Computed values

FeNbO₄ (P2₁2₁2, #18), transition: Néel by r2SCAN+rVV10 fit to orders → Curie-Weiss temperature by the fit to orders -864 K, magnon bandwidth by the fit to orders 79 meV, magnon speed by the fit to orders 29.6 km/s [experiment: FeNbO4 (monoclinic, P2/c): Curie-Weiss temperature = -122 K (fit above 60 K, minor α-Fe2O3 impurity, Curie-Weiss fit)]
Re(PO4)F (P-1), transition: Néel by r2SCAN+rVV10 fit to orders → Curie-Weiss temperature by the fit to orders -104 K, magnon bandwidth by the fit to orders 24 meV, magnon speed by the fit to orders 8.0 km/s
La2MnVO6 (C2/m), transition: Néel by r2SCAN+U fit to orders → Curie-Weiss temperature by the fit to orders -7 K
Mg₂NiFeO₄ (Imma, #74), transition: Curie by r2SCAN+U fit to orders → Curie-Weiss temperature by the fit to orders 100 K, magnon bandwidth by the fit to orders 26 meV, spin-wave stiffness by the fit to orders 21 meV Å²
Ra₂CrTaO₆ (Fm3̄m, #225), transition: Néel by r2SCAN+U fit to orders → Curie-Weiss temperature by the fit to orders -91 K
VCl₂ (P3̄1c, #163), transition: Néel by r2SCAN+U+rVV10 fit to orders → Curie-Weiss temperature by the fit to orders -352 K, magnon bandwidth by the fit to orders 69 meV, magnon speed by the fit to orders 20.4 km/s [experiment: VCl2 (CdI2 type, P-3m1): Curie-Weiss temperature = -437 K (magnetic susceptibility)]
manganosite (MnO), transition: Néel by r2SCAN fit to orders → Curie-Weiss temperature by the fit to orders -670 K, magnon bandwidth by the fit to orders 43 meV, magnon speed by the fit to orders 16.4 km/s [experiment: Curie-Weiss temperature = -610 K (fcc)]
KBiFe₂O₅ (P4/mmm, #123), transition: Néel by r2SCAN+U fit to orders → Curie-Weiss temperature by the fit to orders -1262 K, magnon bandwidth by the fit to orders 112 meV, magnon speed by the fit to orders 33.8 km/s
LiVCl3 (P6322), transition: Néel by r2SCAN+U+rVV10 fit to orders → Curie-Weiss temperature by the fit to orders -608 K, magnon bandwidth by the fit to orders 94 meV, magnon speed by the fit to orders 42.3 km/s
Ca₄FeO₅ (Cm, #8), transition: Curie by r2SCAN+U fit to orders → Curie-Weiss temperature by the fit to orders 16 K
NaFe₂VS₄ (Cm, #8), transition: Néel by r2SCAN+rVV10 fit to orders → Curie-Weiss temperature by the fit to orders -292 K, magnon bandwidth by the fit to orders 64 meV, magnon speed by the fit to orders 18.7 km/s
FeF₃ (P6/mmm, #191) by r2SCAN+U fit to orders → Curie-Weiss temperature by the fit to orders -617 K [experiment: Curie-Weiss temperature = -600 K (hexagonal tungsten bronze, approximate)]
Rb2HgPdF6 (P21/c), transition: Néel by r2SCAN fit to orders → Curie-Weiss temperature by the fit to orders -296 K, magnon bandwidth by the fit to orders 57 meV, magnon speed by the fit to orders 38.2 km/s
MnRh₂Se₄ (Fd3̄m, #227), transition: Néel by r2SCAN+rVV10 fit to orders → Curie-Weiss temperature by the fit to orders -326 K, magnon bandwidth by the fit to orders 34 meV
RbVMoCl6 (P1), transition: Néel by r2SCAN+U+rVV10 fit to orders → Curie-Weiss temperature by the fit to orders -747 K
Rb2Cr3S4 (Cm), transition: Néel by r2SCAN fit to orders → Curie-Weiss temperature by the fit to orders -1210 K